Calculated properties

trigonal Ni2FeCo3 (space group #156) by MACE-MPA-0 (machine-learned potential) -> K0 172 GPa